Simulation summary

We ran r2SCAN+U+rVV10 on CrTlGe2Br8 in P-3, No. 147 and found that its chromium site moment is 2.88 μB.

When Sn5MnBr12 in C2/m, No. 12 is calculated with r2SCAN+U+rVV10, the manganese site moment is 4.58 μB.